{"compound": "TiTaO4", "space_group": "I41md", "system": "(110) surface, 4.7 Å film", "method": "PW91", "work function [eV]": 4.3}
{"compound": "monoclinic LiPSe2", "space_group": "Cc", "system": "selenium-site iodine (2-fold site), under +2.4% of biaxial strain in the (100) plane (on the ordered crystal's own axes), 1 in 16", "method": "HSE03", "calculated widest gap near the Fermi level [eV]": 0.438, "calculated gap between filled and empty levels [eV]": 0.000}
{"compound": "tetragonal ordered Zr0.5Hf0.5N(110) slab", "space_group": "P4/mmm", "system": "6.8 Å film", "method": "GGA-PBEsol", "density of states within about 0.2 eV of the Fermi level [states/eV per atom]": 0.352}
{"compound": "tetragonal In2GaP3(100) slab", "space_group": "I-4m2", "system": "8.1 Å film", "method": "WC", "ionization potential [eV]": 5.1}
{"compound": "rock-salt AlAs", "space_group": "Fm-3m", "system": "(001) surface, 7.9 Å film", "method": "PBE+D3(BJ)", "work function [eV]": 4.8}
{"compound": "trigonal SrBi2O6(11-20) slab", "space_group": "P-31m", "system": "8.4 Å film", "method": "r²SCAN", "mean distance to the nearest neighbour [Å]": 2.104, "distance between the film's outermost nuclei [Å]": 7.556, "shortest distance between two atoms [Å]": 1.957}
{"compound": "Zn2PBr", "system": "Se substituting for P in a sheet, 11.1% Se", "method": "GGA-PBEsol", "height between the outermost atoms [Å]": 3.638, "mean distance from the doped site to its 4 nearest neighbours [Å]": 2.449, "change in area per atom [%]": 1.327}
{"compound": "rutile (TiO2)", "system": "(100) facet, 11.6 Å film", "experimental value": "TiO2 (rutile, P42/mnm): electron affinity 3.9 eV (approximate)", "method": "WC", "electron affinity [eV]": 5.5}
{"compound": "monoclinic ordered CaI0.25Br1.75", "space_group": "Cm", "method": "r²SCAN", "mean distance from Br to its 3 nearest neighbours [Å]": 2.915, "mean distance from I to its 3 nearest neighbours [Å]": 3.095}
{"compound": "tetragonal Sr2HfO4", "space_group": "P42/ncm", "system": "neutral hafnium on the strontium site, 28-atom cell", "method": "GGA-PBEsol", "mean outward shift of the defect site's first shell of neighbours [Å]": -0.272, "largest shift of a host atom [Å]": 1.245}
{"compound": "monoclinic Ti6C5N", "space_group": "C2/m", "system": "carbon-site oxygen (site 1 of 3), 1 in 15", "method": "GGA-PBE", "remark": "doubtful: it includes the strain energy of another functional's geometry", "substitution energy [eV]": -4.0}
{"compound": "cubic Sr", "space_group": "Fm-3m", "system": "substitutional lanthanum atom, 6.25% La", "method": "GGA-PBE", "remark": "doubtful", "net spin moment of the cell [μB]": 1}